First-principles data

compound, symmetry, system, method, remark, result, experimental value
D022 Al3V, -, "+3.6% (001) biaxial strain, out-of-plane dimension fixed", WC, -, density of states N(E) averaged over approximately E_F ± 0.2 eV 0.276 states/eV per atom; average electron speed at the Fermi level 1.871 10⁵ m/s, -
Hf3N4Ti, C2/m, ε_biax = -0.75% in the (010) plane, PBE, -, cell length a 10.42 Å; lattice parameter b 3.192 Å; c-axis lattice parameter 5.464 Å; crystal density 11.86 g/cm3; mean NN distance 2.208 Å; shortest Hf–neighbor distance in the first coordination shell 2.199 Å, -
Pd3Au3Sn2, Amm2, on the lattice of Co3Au3Sn2, r2SCAN+rVV10, -, density of states N(E) averaged over approximately E_F ± 0.2 eV 0.344 states/eV per atom, -
alpha-ILiO3, -, ε_biax = -2% in the (0001) plane, PBE, -, strain-induced change in total energy 4.196 meV/atom; mean in-plane normal stress in the tension-positive convention -2.193 GPa, -
Ba3O9Ti2Zr, Cmmm, -, optB88-vdW, doubtful: it includes the strain energy of another functional's geometry, formation enthalpy -3.50 eV per atom, -
Sc2TiSiO7, Cm, -3.6% biaxial strain in the (001) plane, PBE, -, longest center-to-vertex distance in the O coordination polyhedron 2.079 Å; strain component in the direction normal to (001) 3.831 %, -
CdMn5S6, C2/m, -, PBE, not the ground state, magnetization M 1.87 Bohr magnetons per atom, -
Bi4BrCl3O4, Amm2, ε_biax = +3% in the (001) plane, SevenNet-0+D3(BJ) (machine-learned potential), -, strain-induced change in total energy 12.38 meV/atom; mean in-plane normal stress in the tension-positive convention 3.344 GPa, -
AgRu3, Pm-3m, -, PET-OMat-S (machine-learned potential), -, formation enthalpy 0.61 eV per atom, -
GaInS3, Cm, ε_biax = +0.75% in the (010) plane, PET-MAD-S 1.6+D3(BJ) (machine-learned potential), -, strain-induced change in total energy 0.923 meV/atom; mean in-plane normal stress in the tension-positive convention 0.923 GPa, -
Br2Mn, -, "two-dimensional crystal, biaxial strain ε_∥ = +1%", MACE-MPA-0 (machine-learned potential), -, lowest ω_opt(Γ) (< 0 if imaginary) 70.24 1/cm, -
AlBi3In2, P3m1, -, LDA, -, bulk elastic modulus 42 GPa, -
Co3Sc2Si5, C2/c, -, PBE, -, cell length a 10.44 Å; lattice parameter b 11.23 Å; c-axis lattice parameter 5.341 Å; β (conventional cell) 118.1 °, -
Ga7AlN2P6, R3m, -, MACE-MPA-0 (machine-learned potential), -, formation enthalpy -0.36 eV per atom, -
Zn2SnGeO6, R3, +1.2% biaxial strain in the (0001) plane, optB88-vdW, -, strain-induced change in total energy 3.562 meV/atom; mean in-plane normal stress in the tension-positive convention 4.091 GPa, -
MnP-type PdSi, -, -, LDA, -, formation enthalpy -0.62 eV per atom, formation enthalpy -54 kJ/mol
elpasolite Cs2NaLaCl6, Fm-3m, -, PBEsol, -, bulk elastic modulus 20 GPa, -
HfTiNb2N4, Pmm2, -, PBEsol, -, formation enthalpy -1.60 eV per atom, -
TiSiTe2, Pmm2, at 4.5 GPa, rev-vdW-DF2, -, DOS at E_F 0.531 states/eV per atom, -
O4Sn3Zn, I4mm, -, r2SCAN+rVV10, -, lowest ω_opt(Γ) (< 0 if imaginary) 90.59 1/cm, -
FeMn2Ni4Pt, Pmm2, -, PET-OMat-S (machine-learned potential), -, V/N 12.0 Å³ per atom, -
cubic perovskite O3SrTi, -, ε_biax = -1% in the (001) plane, PBE, -, crystal density 5.045 g/cm3; mean NN distance 2.119 Å; shortest Sr–neighbor distance in the first coordination shell 2.759 Å; longest center-to-vertex distance in the Sr coordination polyhedron 2.782 Å; strain component in the direction normal to (001) 0.647 %, unstrained O3SrTi (Pm-3m): density 5.12 g/cm³ (293 K)
CrCsF6K, F-43m, -, LDA, -, formation enthalpy -2.91 eV per atom, -
MoNbSe8W2, Pmm2, -, PBE+D3(BJ), -, cell length a 3.317 Å; lattice parameter b 12.64 Å; c-axis lattice parameter 5.747 Å; crystal density 8.190 g/cm3; mean NN distance 2.540 Å; shortest Mo–neighbor distance in the first coordination shell 2.536 Å, -